| crystal | symmetry | case | theory | density of states within about 0.4 eV of the Fermi level [states/eV per atom] |
|---|---|---|---|---|
| ZrCo2 | Fd-3m | Hf substituting for Zr, 12.5% Hf | GGA-PBEsol | 1.244 |
| SnGeSi | P3m1 | neutral Vac_Ge (next to 1 Ge and 3 Sn), 24-atom simulation cell | r2SCAN meta-GGA | 0.191 |
| Pb2Au4As2PSb | Cm | - | RPBE | 0.371 |
| B31 NiSi | - | neutral Si_Ni, 32-atom simulation cell | GGA-PBE | 0.349 |